| Crystal | Case | Theory | Remark | Result |
|---|---|---|---|---|
| In-Ga-Zn oxide (amorphous, 3:2:1 metal atomic ratio) | O atom (bonded to 4 In; 3.24 Å from the defect) at an O vacancy holding one H (charge -1; as H on metal; the missing O was bonded to 3 In; nearest metals In at 1.9 Å, In at 2.0 Å, In at 2.4 Å, In at 3.0 Å and Ga at 3.5 Å) | LAK on r2SCAN geometries | such values missed their lab check; a learned potential made the glass; metals trap two of the electrons, and in HSE06 such forms are almost never as stable as charge +1 | ¹⁷O quadrupolar coupling constant C_Q 1.53 MHz |
| amorphous indium zinc oxide with an atomic In:Zn ratio of 1:5 | O atom (bonded to 1 In and 3 Zn at 1.95 to 2.16 Å), no defects, quench #3 | HSE06 on r2SCAN geometries | such values missed their lab check; a learned potential made the glass | ¹⁷O quadrupolar coupling constant C_Q 1.34 MHz |
| amorphous indium zinc oxide with an atomic In:Zn ratio of 5:1 | O atom (bonded to 2 In and 2 Zn; 3.16 Å from the defect) at an O vacancy with one H 3.7 Å away (charge -1; as H on metal; the missing O was bonded to 3 In; the metals nearest to the vacant site are In at 1.9 Å, In at 2.0 Å, In at 2.4 Å, In at 2.7 Å and Zn at 4.0 Å) | LAK on r2SCAN geometries | such values missed their lab check; a learned potential made the glass; the structure isn't a minimum in HSE06; it may ionize in a larger cell; metals trap two of the electrons, and in HSE06 such forms are almost never as stable as charge +1 | ¹⁷O quadrupolar coupling constant C_Q -2.36 MHz |
| In-Ga-Zn oxide (amorphous, 4:1:1 metal atomic ratio) | O atom (bonded to 1 In and 3 Zn; 2.76 Å from the defect) at an O vacancy (charge 0; the missing O was bonded to 3 In and 2 Zn; nearest metals In at 1.5 Å, In at 2.3 Å, In at 2.4 Å, Zn at 2.4 Å and Zn at 2.5 Å) | LAK on r2SCAN geometries | such values missed their lab check; a learned potential made the glass | ¹⁷O quadrupolar coupling constant C_Q 2.36 MHz |
| amorphous Ga-Zn oxide (Ga:Zn = 1:5) | O atom (bonded to 5 Zn; 3.83 Å from the defect) at an O vacancy holding one H (charge -1; as H on metal; the missing O was bonded to 4 Zn; nearest metals Zn at 1.6 Å, Zn at 1.8 Å, Zn at 1.8 Å, Zn at 2.5 Å and Zn at 3.4 Å) | HSE06 on r2SCAN geometries | such values missed their lab check; a learned potential made the glass; metals trap two of the electrons, and in HSE06 such forms are almost never as stable as charge +1 | ¹⁷O quadrupolar coupling constant C_Q -1.89 MHz |
| amorphous gallium zinc oxide with an atomic Ga:Zn ratio of 1:1 | O atom (bonded to 2 Ga and 2 Zn at 1.88 to 2.16 Å), no defects, quench #3 | DFT (r2SCAN) | such values missed their lab check; a learned potential made the glass | ¹⁷O quadrupolar coupling constant C_Q 2.03 MHz; asymmetry parameter η of the electric field gradient tensor 0.22 |
| amorphous In-Ga-Zn oxide (In:Ga:Zn = 1:4:1) | O atom (bonded to 3 Ga at 1.83 to 1.97 Å) (the lower in coupling of 2 such), defect-free, quenched sample 7 | DFT (r2SCAN) | such values missed their lab check; a learned potential made the glass | ¹⁷O quadrupolar coupling constant C_Q 3.73 MHz; asymmetry parameter η of the electric field gradient tensor 0.58 |
| In-Ga-Zn oxide (amorphous, 2:1:3 metal atomic ratio) | O atom (bonded to 1 In and 3 Zn; 3.55 Å from the defect) at an O vacancy (charge +2; the missing O was bonded to 1 In, 1 Ga and 2 Zn; nearest metals Zn at 2.1 Å, Zn at 2.3 Å, In at 2.4 Å, Ga at 2.4 Å and Zn at 3.3 Å) | HSE06 on r2SCAN geometries | such values missed their lab check; a learned potential made the glass | ¹⁷O quadrupolar coupling constant C_Q -3.24 MHz |
| amorphous indium zinc oxide with an atomic In:Zn ratio of 1:2 | O atom (bonded to 5 Zn; 2.80 Å from the defect) at an O vacancy with one H 2.9 Å away (charge -1; as H on metal; the missing O was bonded to 4 Zn; the metals nearest to the vacant site are Zn at 1.5 Å, Zn at 1.6 Å, Zn at 1.8 Å, Zn at 2.3 Å and Zn at 3.2 Å) | DFT (r2SCAN) | such values missed their lab check; a learned potential made the glass; it may ionize in a larger cell; metals trap two of the electrons, and in HSE06 such forms are almost never as stable as charge +1 | ¹⁷O quadrupolar coupling constant C_Q -1.77 MHz; asymmetry parameter η of the electric field gradient tensor 0.58 |
| amorphous indium zinc oxide with an atomic In:Zn ratio of 2:1 | O atom (bonded to 3 In and 1 Zn; 3.51 Å from the defect) at interstitial H (charge -1; as a hydroxyl; nearest metals In at 2.4 Å, In at 2.5 Å, Zn at 2.6 Å, In at 2.7 Å and In at 2.8 Å) | LAK on r2SCAN geometries | such values missed their lab check; a learned potential made the glass; it may ionize in a larger cell; metals trap two of the electrons, and in HSE06 such forms are almost never as stable as charge +1; includes a lasting rearrangement of the glass | ¹⁷O quadrupolar coupling constant C_Q 1.30 MHz |
| amorphous InGaZnO₄ generated with a cooling rate of 270 K/ps | O atom (bonded to 1 In, 1 Ga and 2 Zn; 3.79 Å from the defect) at interstitial H (charge -1; as a hydroxyl; nearest metals In at 2.4 Å, In at 2.6 Å, Zn at 2.6 Å, Zn at 2.8 Å and Ga at 2.9 Å) | HSE06 on r2SCAN geometries | such values missed their lab check; a learned potential made the glass; it may ionize in a larger cell; metals trap two of the electrons, and in HSE06 such forms are almost never as stable as charge +1; includes a lasting rearrangement of the glass | ¹⁷O quadrupolar coupling constant C_Q 3.61 MHz |
| amorphous In2O3 | O atom (bonded to 4 In at 2.10 to 2.54 Å), defect-free, quenched sample 5 | DFT (r2SCAN) | such values missed their lab check; a learned potential made the glass | ¹⁷O quadrupolar coupling constant C_Q 3.35 MHz; asymmetry parameter η of the electric field gradient tensor 0.53 |
| amorphous gallium zinc oxide with an atomic Ga:Zn ratio of 5:1 | O atom (bonded to 3 Ga; 3.52 Å from the defect) at interstitial H (charge -1; as a hydroxyl; nearest metals Ga at 2.5 Å, Zn at 2.6 Å, Ga at 2.7 Å, Zn at 2.8 Å and Ga at 3.0 Å) | HSE06 on r2SCAN geometries | such values missed their lab check; a learned potential made the glass; metals trap two of the electrons | ¹⁷O quadrupolar coupling constant C_Q 6.07 MHz |
| In-Ga-Zn oxide (amorphous, 2:3:1 metal atomic ratio) | O atom (bonded to 1 In, 1 Ga and 1 Zn; 3.05 Å from the defect) at interstitial H (charge -1; as a hydroxyl; nearest metals Ga at 2.6 Å, Ga at 2.6 Å, Ga at 2.8 Å, Ga at 3.4 Å and Zn at 3.4 Å) | LAK on r2SCAN geometries | such values missed their lab check; a learned potential made the glass; it may ionize in a larger cell; metals trap two of the electrons, and in HSE06 such forms are almost never as stable as charge +1 | ¹⁷O quadrupolar coupling constant C_Q 4.53 MHz |
| amorphous indium gallium oxide with an atomic In:Ga ratio of 3:1 | O atom (bonded to 4 In; 3.71 Å from the defect) at an O vacancy (charge 0; the missing O was bonded to 3 In and 1 Ga; nearest metals In at 1.5 Å, In at 2.4 Å, Ga at 2.5 Å, In at 2.6 Å and In at 2.8 Å) | LAK on r2SCAN geometries | such values missed their lab check; a learned potential made the glass; it may ionize in a larger cell; includes a lasting rearrangement of the glass; the sign means little, as η is near 1 | ¹⁷O quadrupolar coupling constant C_Q 1.89 MHz |
| amorphous gallium zinc oxide with an atomic Ga:Zn ratio of 1:2 | O atom (of a hydroxyl; neighbours Ga at 1.88 Å (which has 4 O), Zn at 1.98 Å (4 O); H at 1.037 Å; 1.04 Å from the defect) at interstitial H (charge +1; as a hydroxyl; nearest metals Ga at 2.3 Å, Zn at 2.4 Å, Ga at 2.4 Å, Ga at 2.6 Å and Zn at 2.7 Å) | LAK on r2SCAN geometries | such values missed their lab check; a learned potential made the glass | ¹⁷O quadrupolar coupling constant C_Q 5.17 MHz; asymmetry parameter η of the electric field gradient tensor 0.17 |
| amorphous Ga-Zn oxide (Ga:Zn = 2:1) | O atom (bonded to 1 Ga and 2 Zn; 3.06 Å from the defect) at an O vacancy holding one H (charge +1; as H on metal; the missing O was bonded to 2 Ga and 1 Zn; nearest metals Ga at 1.9 Å, Zn at 2.0 Å, Ga at 2.5 Å, Ga at 2.5 Å and Zn at 3.5 Å) | DFT (r2SCAN) | such values missed their lab check; a learned potential made the glass; includes a lasting rearrangement of the glass | ¹⁷O quadrupolar coupling constant C_Q 5.10 MHz; asymmetry parameter η of the electric field gradient tensor 0.31 |
| In-Ga-Zn oxide (amorphous, 1:2:1 metal atomic ratio) | O atom (bonded to 4 In at 2.10 to 2.23 Å), no defects, quench #5 | HSE06 on r2SCAN geometries | such values missed their lab check; a learned potential made the glass | ¹⁷O quadrupolar coupling constant C_Q -2.44 MHz |
| amorphous In-Ga-Zn oxide (In:Ga:Zn = 3:1:1) | O atom (bonded to 3 In and 1 Ga; 3.28 Å from the defect) at interstitial H (charge -1; as H on metal; nearest metals In at 1.9 Å, In at 2.0 Å, Zn at 2.7 Å, Ga at 2.9 Å and In at 3.4 Å) | LAK on r2SCAN geometries | such values missed their lab check; a learned potential made the glass; usually not the lowest form at this charge | ¹⁷O quadrupolar coupling constant C_Q 3.60 MHz |
| amorphous In-Ga oxide (In:Ga = 1:1) | O atom (bonded to 2 In and 1 Ga at 1.79 to 2.12 Å), defect-free, quenched sample 5 | HSE06 on r2SCAN geometries | such values missed their lab check; a learned potential made the glass | ¹⁷O quadrupolar coupling constant C_Q 5.87 MHz |
| In-Ga-Zn oxide (amorphous, 5:1:6 metal atomic ratio) | O atom (bonded to 3 In; to 4 In without the defect; 3.79 Å from the defect) at interstitial H (charge +1; as a hydroxyl; nearest metals In at 2.6 Å, In at 2.6 Å, Zn at 2.7 Å, Zn at 2.7 Å and In at 3.0 Å) | DFT (r2SCAN) | such values missed their lab check; a learned potential made the glass | ¹⁷O quadrupolar coupling constant C_Q 4.25 MHz; asymmetry parameter η of the electric field gradient tensor 0.67 |
| amorphous In-Ga oxide (In:Ga = 1:2) | O atom (bonded to 1 In and 2 Ga; 3.98 Å from the defect) at an O vacancy holding one H (charge -1; as H on metal; the missing O was bonded to 2 In and 2 Ga; nearest metals In at 1.8 Å, Ga at 2.0 Å, In at 2.1 Å, Ga at 2.5 Å and Ga at 3.7 Å) | HSE06 on r2SCAN geometries | such values missed their lab check; a learned potential made the glass; metals trap two of the electrons, and in HSE06 such forms are almost never as stable as charge +1 | ¹⁷O quadrupolar coupling constant C_Q 5.37 MHz |
| In-Ga-Zn oxide (amorphous, 2:1:2 metal atomic ratio) | O atom (bonded to 1 In, 1 Ga and 2 Zn; 2.48 Å from the defect) at an O vacancy holding one H (charge +1; as H on metal; the missing O was bonded to 1 Ga and 3 Zn; nearest metals Zn at 2.0 Å, Zn at 2.2 Å, Ga at 2.3 Å, Zn at 2.7 Å and Zn at 3.3 Å) | DFT (r2SCAN) | such values missed their lab check; a learned potential made the glass | ¹⁷O quadrupolar coupling constant C_Q 3.21 MHz; asymmetry parameter η of the electric field gradient tensor 0.78 |
| amorphous indium gallium oxide with an atomic In:Ga ratio of 2:1 | O atom (bonded to 3 In at 2.03 to 2.11 Å) (the higher in coupling of 2 such), no defects, quench #7 | HSE06 on r2SCAN geometries | such values missed their lab check; a learned potential made the glass | ¹⁷O quadrupolar coupling constant C_Q 5.92 MHz |
| In-Ga-Zn oxide (amorphous, 1:3:6 metal atomic ratio) | O atom (bonded to 1 Ga and 3 Zn; 3.65 Å from the defect) at interstitial H (charge +1; as a hydroxyl; nearest metals Ga at 2.4 Å, Ga at 2.5 Å, Zn at 2.8 Å, In at 3.4 Å and Zn at 3.5 Å) | HSE06 on r2SCAN geometries | such values missed their lab check; a learned potential made the glass | ¹⁷O quadrupolar coupling constant C_Q -3.03 MHz |
| amorphous In-Zn oxide (In:Zn = 1:1) | O atom (bonded to 2 In and 2 Zn; 3.09 Å from the defect) at an O vacancy holding one H (charge -1; as H on metal; the missing O was bonded to 1 In and 2 Zn; nearest metals Zn at 1.7 Å, Zn at 1.9 Å, In at 2.1 Å, Zn at 3.3 Å and Zn at 3.5 Å) | DFT (r2SCAN) | such values missed their lab check; a learned potential made the glass; it may ionize in a larger cell; metals trap two of the electrons, and in HSE06 such forms are almost never as stable as charge +1 | ¹⁷O quadrupolar coupling constant C_Q -0.88 MHz; asymmetry parameter η of the electric field gradient tensor 0.38 |
| amorphous indium gallium oxide with an atomic In:Ga ratio of 1:5 | O atom (bonded to 1 In and 2 Ga at 1.80 to 2.18 Å) (the 2nd highest in coupling of 3 such), no defects, quench #4 | HSE06 on r2SCAN geometries | such values missed their lab check; a learned potential made the glass; the sign means little, as η is near 1 | ¹⁷O quadrupolar coupling constant C_Q 5.45 MHz |
| In-Ga-Zn oxide (amorphous, 3:1:2 metal atomic ratio) | O atom (bonded to 2 In and 2 Ga; 3.92 Å from the defect) at an O vacancy holding two H (charge +2; as one H on metal and a hydroxyl; the missing O was bonded to 4 In; nearest metals In at 2.1 Å, In at 2.3 Å, In at 2.3 Å, In at 2.6 Å and Ga at 3.5 Å) | DFT (r2SCAN) | such values missed their lab check; a learned potential made the glass | ¹⁷O quadrupolar coupling constant C_Q -2.36 MHz; asymmetry parameter η of the electric field gradient tensor 0.71 |
| In-Ga-Zn oxide (amorphous, 5:1:3 metal atomic ratio) | O atom (bonded to 3 In and 1 Zn; 3.13 Å from the defect) at interstitial H (charge -1; as a hydroxyl; nearest metals In at 2.5 Å, In at 2.5 Å, Zn at 2.5 Å, In at 2.6 Å and In at 2.7 Å) | HSE06 on r2SCAN geometries | such values missed their lab check; a learned potential made the glass; it may ionize in a larger cell; metals trap two of the electrons, and in HSE06 such forms are almost never as stable as charge +1; includes a lasting rearrangement of the glass | ¹⁷O quadrupolar coupling constant C_Q 2.07 MHz |
| In-Ga-Zn oxide (amorphous, 1:3:2 metal atomic ratio) | O atom (bonded to 2 In and 2 Ga; 3.28 Å from the defect) at an O vacancy (charge 0; the missing O was bonded to 1 In and 2 Ga; nearest metals Ga at 1.6 Å, Ga at 1.8 Å, In at 2.5 Å, Ga at 3.0 Å and Zn at 3.2 Å) | LAK on r2SCAN geometries | such values missed their lab check; a learned potential made the glass | ¹⁷O quadrupolar coupling constant C_Q 3.15 MHz |